{"formula": "LiHF2", "sg": "R-3m", "xc": "r2SCAN", "bulk modulus [GPa]": 56}
{"formula": "rock-salt ThC", "sg": "Fm-3m", "xc": "r2SCAN+rVV10", "bulk modulus [GPa]": 141, "measured": "bulk modulus = 109 GPa"}